DFT results

1. Cd₃GeS₄ (space group #160), indium on the germanium site, 1 in 4: rSCAN (remark: doubtful: it includes the strain energy of another functional's geometry) ΔE_sub -0.7 eV
2. HfZrS₃Se (space group #156), phosphorus on the sulfur site (site 1 of 3), 1 in 12: PBE+D3(BJ) ΔE_sub 2.6 eV
3. W2SeTe3 (space group P3m1), Sb substituting for Te (site 2 of 3), 1 in 12: MACE-MPA-0 (machine-learned potential) (remark: doubtful: it includes the strain energy of another functional's geometry) ΔE_sub 0.9 eV
4. Al₂GaBNP₃ (space group #38), silicon on the nitrogen site, 1 in 4: PBEsol+D3 (remark: doubtful: it includes the strain energy of another functional's geometry) ΔE_sub 3.2 eV
5. In₂GaP₂Bi (space group #156), tin on the bismuth site, 1 in 4: LDA (remark: doubtful: it includes the strain energy of another functional's geometry) ΔE_sub -0.2 eV
6. In₂AlN₃ (space group #156), mercury on the aluminum site, 1 in 4: SevenNet-l3i5+D3(BJ) (machine-learned potential) ΔE_sub 4.8 eV
7. LSAO (space group #107), nitrogen on the oxygen site (site 2 of 3), 1 in 20: PW91 (remark: doubtful: it includes the strain energy of another functional's geometry) ΔE_sub 5.7 eV
8. Sn₃S₂Se₄ (space group #164), chlorine on the selenium site (site 1 of 2), 1 in 16: LDA ΔE_sub -1.1 eV
9. LaAlTe₃ (space group #119), barium on the lanthanum site, 1 in 5: LDA (remark: doubtful: it includes the strain energy of another functional's geometry) ΔE_sub 1.0 eV
10. ScBi2GaO6 (space group R3), Cd substituting for Bi (site 1 of 2), 1 in 8: GGA-PBEsol ΔE_sub 1.7 eV
11. In₂AlGaS₆ (space group #146), lead on the indium site (site 1 of 2), 1 in 6: GGA-PBEsol ΔE_sub 1.3 eV
12. dihafnium sulfide (space group #194), tantalum on the hafnium site, 1 in 16: GGA-PBEsol (remark: doubtful: it includes the strain energy of another functional's geometry) ΔE_sub 0.8 eV